*BHCl → *BH + *Cl over Rh(100); rev-vdW-DF2; r(B···Cl) of the scissile bond in the transition structure 2.25 angstrom; absolute value of the transition-state imaginary frequency, frozen slab 187 cm-1; transition-state net Bader charge of the adsorbate -0.07 e; ΔZPE‡ (forward) -0.01 eV